Computed values

LDA predicts that Al4TiO8 (aluminum titanium oxide) [#12] has a reciprocal of the direction-averaged inverse hole effective mass of 3.728 m_e.
r²SCAN predicts that CdIn4P4S [R3m] has a reciprocal of the direction-averaged inverse hole effective mass of 0.208 m_e.
TASK gives scandium orthoaluminate [#11] (remark: doubtful) a reciprocal of the direction-averaged inverse hole effective mass of 2.377 m_e.
r²SCAN predicts that BaSrW2O8 (barium strontium tungsten oxide) [#82] has a reciprocal of the direction-averaged inverse hole effective mass of 2.702 m_e, a Voigt–Reuss–Hill shear modulus of 30.13 GPa, a Young's modulus (Voigt–Reuss–Hill average) of 78.74 GPa, a frequency of the highest optical mode at Γ in the computed cell of 934.9 1/cm, an excess enthalpy over a mechanical mixture of I41/a BaWO4 and I41/a SrWO4 of 9.603 meV atom⁻¹ and a Poisson's ratio from the Hill-averaged bulk and shear moduli of 0.307.
r2SCAN+D3(BJ) gives NaSnAs (sodium tin arsenide) [#186] a reciprocal of the direction-averaged inverse hole effective mass of 0.329 m_e.
r²SCAN predicts that MgCdPbZnSe4 [#82] has a reciprocal of the direction-averaged inverse hole effective mass of 0.684 m_e, a frequency of the highest optical mode at Γ in the computed cell of 265.6 1/cm and an excess enthalpy over a mechanical mixture of I-42m Mg2PbZnSe4 and I-42m Cd2PbZnSe4 of 0.242 meV atom⁻¹.
WC predicts that dilead silicate [#139] has a reciprocal of the direction-averaged inverse hole effective mass of 0.850 m_e.
mBEEF predicts that K2SnHfTeSe3 [Pm] has a reciprocal of the direction-averaged inverse hole effective mass of 0.321 m_e and an excess enthalpy over a mechanical mixture of P2/m K2SnHfSe4 and P2/m K2SnHfTe4 of 8.257 meV atom⁻¹.
optB88-vdW gives Pb4SSe2Te [C2/m] (remark: doubtful) a reciprocal of the direction-averaged inverse hole effective mass of 0.159 m_e.
TM gives Rb5NaSOTe [#99] a reciprocal of the direction-averaged inverse hole effective mass of 1.964 m_e and an excess enthalpy over a mechanical mixture of P4/mmm Rb5NaO2Te and P4/mmm Rb5NaS2Te of 6.972 meV atom⁻¹.
r²SCAN gives Li3SeO4F [#215] (remark: doubtful) a reciprocal of the direction-averaged inverse hole effective mass of 3.832 m_e.
GGA-PBEsol predicts that Sc2InAl2N5 (scandium indium aluminum nitride) [#160] has a reciprocal of the direction-averaged inverse hole effective mass of 0.623 m_e, a Voigt–Reuss–Hill shear modulus of 141.9 GPa, a Young's modulus (Voigt–Reuss–Hill average) of 350.3 GPa, a second-order elastic constant C11 of 425.7 GPa and a second-order elastic constant C12 of 134.4 GPa.
r²SCAN gives AlInGaBSbAs3 [#6] a reciprocal of the direction-averaged inverse hole effective mass of 0.149 m_e, a frequency of the highest optical mode at Γ in the computed cell of 537.8 1/cm and an excess enthalpy over a mechanical mixture of Pm AlInGaBAs4 and Pm AlInGaBSb4 of -8.563 meV atom⁻¹.
r²SCAN predicts that BeAg2SiS4 [#82] has a reciprocal of the direction-averaged inverse hole effective mass of 0.944 m_e.
BEEF-vdW predicts that HgCd5S3Se3 [#156] has a reciprocal of the direction-averaged inverse hole effective mass of 0.163 m_e.
MVS predicts that LuCu2GaS4 [I-4] (remark: doubtful) has a reciprocal of the direction-averaged inverse hole effective mass of 2.412 m_e.
HSE gives CaLaZnNbO6 [#1] (remark: doubtful) a reciprocal of the direction-averaged inverse hole effective mass of 0.716 m_e.
WC gives InGaV2O8 (indium gallium vanadium oxide) [#12] a reciprocal of the direction-averaged inverse hole effective mass of 1.886 m_e.
GGA-PBEsol gives KNaTl2Cl4 (potassium sodium thallium chloride) [#10] a reciprocal of the direction-averaged inverse hole effective mass of 1.022 m_e, a Voigt–Reuss–Hill shear modulus of 9.38 GPa, a Young's modulus (Voigt–Reuss–Hill average) of 24.60 GPa, a Poisson's ratio from the Hill-averaged bulk and shear moduli of 0.312 and a v_L (polycrystal) of 2.797 km/s.
r²SCAN gives ordered Al0.5Ga1.5S3 [#1] (remark: doubtful) a reciprocal of the direction-averaged inverse hole effective mass of 1.022 m_e.
SCAN predicts that AgScS2 (silver scandium sulfide) [#156] has a reciprocal of the direction-averaged inverse hole effective mass of 0.483 m_e.
LDA gives SrCaMgAsP [Cmc21] a reciprocal of the direction-averaged inverse hole effective mass of 0.327 m_e.
AK13 predicts that SrCd2O3 (strontium cadmium oxide) [#71] has a reciprocal of the direction-averaged inverse hole effective mass of 1.247 m_e.
r2SCAN+D3(BJ) predicts that Cs2Na2OI2 [I4/mmm] (remark: doubtful) has a reciprocal of the direction-averaged inverse hole effective mass of 2.153 m_e.
r²SCAN gives Tl2Ga3P3S3 [#6] a reciprocal of the direction-averaged inverse hole effective mass of 1.116 m_e.
MS0 predicts that ordered In0.2Al0.8N [#160] has a reciprocal of the direction-averaged inverse hole effective mass of 0.736 m_e.
LDA gives MgZn2Se3 (magnesium zinc selenide) [#156] a reciprocal of the direction-averaged inverse hole effective mass of 0.273 m_e, a Voigt–Reuss–Hill shear modulus of 23.51 GPa, a Young's modulus (Voigt–Reuss–Hill average) of 62.86 GPa, a second-order elastic constant C11 of 102.9 GPa and a second-order elastic constant C12 of 47.14 GPa.
LDA gives Sc3AlO6 (scandium aluminum oxide) [#164] a reciprocal of the direction-averaged inverse hole effective mass of 0.886 m_e.
MS-B86bl predicts that Zn3SeTe2 [#44] has a reciprocal of the direction-averaged inverse hole effective mass of 0.219 m_e.
WC gives AuSiAs [#160] a reciprocal of the direction-averaged inverse hole effective mass of 0.250 m_e.
r²SCAN predicts that Be3Zn2S3Se2 [#160] has a reciprocal of the direction-averaged inverse hole effective mass of 0.424 m_e.
r2SCAN+D3(BJ)-ATM predicts that Cs2SeF2BrCl3 [#42] has a reciprocal of the direction-averaged inverse hole effective mass of 1.859 m_e and a frequency of the highest optical mode at Γ in the computed cell of 447.9 1/cm.